Formula & Symmetry & Functional & Result \\
\hline
MgC$_{2}$ & #136 & G0W0+BSE & binding energy of the lowest direct exciton 0.495 eV; refractive index at 589 nm with excitons 2.018 \\
KClF$_{6}$ & #166 & HSE06+BSE & binding energy of the lowest direct exciton 2.791 eV; energy of the lowest bright exciton 1.778 eV \\